crystal; space group; case; theory; remark; result
Mg2NbRh2; Cmmm; -; DFT-r2SCAN; -; "L* 81; CIE 1976 a* coordinate 4; CIE b* 0.00; chroma C* 4"
orthorhombic Cr1 Te2; Cmce; -; r²SCAN+rVV10; elastically unstable; "elastic modulus c11 75.5 GPa; elastic modulus c12 26.5 GPa; elastic modulus c13 28.0 GPa; elastic modulus c22 63.2 GPa; elastic modulus c23 24.6 GPa; elastic modulus c33 45.4 GPa"
hexagonal Ca2 Cu1 P3 Zn2; P6₃/mmc; -; DFT-r2SCAN; -; B0 77 GPa
monoclinic F5 Hf1 Li1; C2/c; -; r²SCAN shifted to the HSE06 gap; -; "n(0) 1.42; high-frequency dielectric constant 2.02; index of refraction at 589 nm 1.43; birefringence Δn at long wavelengths 0.035; birefringence Δn at 589 nm 0.037; Abbe no. 89"
In2Nb3S6; R32; -; r²SCAN+rVV10; -; "mean In Bader volume 28.2 Å^3; mean Nb Bader volume 13.1 Å^3; mean S Bader volume 23.1 Å^3"
monoclinic C₁₀H₈Br₂CdCl₂N₂; P2₁/c; -; r²SCAN+rVV10; -; "Vzz at the Br nucleus -14.0 ×10²¹ V/m²; (Vxx − Vyy)/Vzz at the Br site 0.10; magnitude of the Br quadrupole coupling constant 105 MHz; highest pure quadrupole resonance frequency of bromine 52.4 MHz; Vzz at the Cl nucleus 35.8 ×10²¹ V/m²; (Vxx − Vyy)/Vzz at the Cl site 0.10"
Sr3FeTa2O9; C2/m; -; r²SCAN+U; -; magnetization M 0.00 Bohr magnetons per atom
tetragonal In1 Ir1 Nb1 Rh1; I4̄m2; -; DFT-r2SCAN; -; DOS at EF 0.35 per eV per atom
CaMgIrSn; Cmc21; 119Sn Mössbauer spectrum; DFT-r2SCAN; -; "Sn isomer shift relative to CaSnO₃ or SnO₂ 1.63 mm/s; tin quadrupole splitting Δ -0.59 mm/s; Vzz at the Sn nucleus 7.10 ×10²¹ V/m²; (Vxx − Vyy)/Vzz at the Sn site 0.20"
AgCO3; C2/c; -; DFT-HSE06; -; calculated min. direct gap 1.88 eV
RuPd2Pt; P4mm; -; DFT-r2SCAN; -; "⟨q_Bader⟩(Ru) 0.34 e; ⟨q_Bader⟩(Pd) -0.05 e; ⟨q_Bader⟩(Pt) -0.23 e"
tetragonal Pt6 Ti1 Zn1; P4/mmm; -; DFT-r2SCAN; -; "nearest-neighbour Pt–Pt distance 2.74 Å; shortest Ti–Pt distance 2.74 Å; shortest Pt–Zn distance 2.77 Å"